{"formula": "Li2In2SiS6", "sg": "Cc", "case": "neutral Li-on-Si antisite, 44-atom cell", "xc": "DD-RSH-CAM", "calculated HOMO-LUMO energy gap ΔEHL [eV]": 2.002, "net spin magnetic moment per cell [μB]": 1, "largest on-site spin moment [μB]": 0.271}